Calculated properties

At the hybrid DFT (HSE06) level, the vacancy-Ca pair (VO–CaHf) in monoclinic hafnium oxide (charge +1, spin 1/2, on the O site with 3 Hf at a mean 2.08 Å, about C1 symmetry, nucleus: O with 2 Hf at 2.12 to 2.23 Å and 1 Ca at 2.26 Å, with the most spin) (remark: this charge is never the stable one) shows an integrated p spin density inside the atomic PAW sphere of 0.661 electrons.
At the HISS level, an O vacancy near the interface of amorphous Al2O3 on cubic bixbyite In2O3(001) (3.1 Å into the amorphous Al2O3 from interface 2, at a site bonded to 3 Al, Fermi level at the VBM of bixbyite In2O3, against O2 molecules) (remark: one site in one model; not converged with the cell's size; a lower structure may be missing; not checked against measurements) shows a defect formation energy in charge state +2 of -2.99 eV.